ωB97X-D3(BJ) gives the gas-phase reaction between RuOF₄ and SiH₄ yielding the addition product RuH(SiH₃O)F₄ (remark: spin-contaminated; a species has a lower, rearranged form) an entropy of reaction at 298 K and 1 bar of -90.0 J/(mol K) and a change in zero-point energy on reaction of 0.4 kJ mol⁻¹. r2SCAN+rVV10 gives the reaction Ba* + F* + SiH4(g) → BaH* + SiH3F(g) at a top Ba atom (originally bonded to 7 F) on BaF₂(111) (surface area of 1.48 nm² per cell) (remark: not checked against measurements) an energy change on ligand uptake of 1.35 eV. r²SCAN predicts that the (Ge_Al + Ti_Al) complex in AlN (aluminum nitride) (q = -2) has a mean Bader charge on 2 Al atoms at 3.4 Å from the defect centre of 2.41 e, a Bader effective charge of an individual N atom at a distance of 3.5 Å from the defect center of -2.31 e, a Bader effective charge of an individual Al atom at a distance of 3.7 Å from the defect center of 2.44 e and a mean Bader charge on 2 N atoms at 4.2 Å from the defect centre of -2.41 e. r²SCAN gives BN (boron nitride) [P6₃mc] (wurtzite, uniaxial tension along [10-10], all other stress components relaxed) a true tensile stress at 11.2% strain of 66.2 GPa, a true tensile stress at 11.9% strain of 65.9 GPa and a true tensile stress at 12.5% strain of 62.0 GPa.